Simulation summary

| Crystal | Symmetry | System | Functional | Result |
|---|---|---|---|---|
| ThOI | P4/nmm | - | r2SCAN+rVV10 | energy of formation -2.58 eV/atom |
| NaLi3MoO5 | P-1 | - | DFT (r2SCAN) | calculated least direct gap 3.20 eV |
| PbBiO2I | P2_1/m | - | DFT (r2SCAN) | net moment 0.00 μB/atom |
| Pb4O(BO3)(PO4) | P21/c | - | r2SCAN+rVV10 | density 7.93 g/cm³; energy above competing phases -5 meV/atom; cohesive energy 5.15 eV/atom |
| Ba2GaTaO6 | Fm-3m | - | DFT (r2SCAN) | net moment 0.00 μB/atom |
| MnCrSbO6 | P-42_1m | - | r2SCAN+U | volume 10.3 Å³/atom |
| Cs2SiH2Br4 | I4/mmm | gap: G0W0, wavelength: 589, thickness: 500 | r2SCAN+rVV10 with independent particles and G0W0's gap, at 589 nm | refractive index at 589 nm, if that lies below the direct gap 1.64; birefringence at 589 nm, if that lies below the direct gap 0.088 |
| Li5CuS3 | I-4m2 | - | hybrid DFT (HSE06) | calculated band gap 3.40 eV |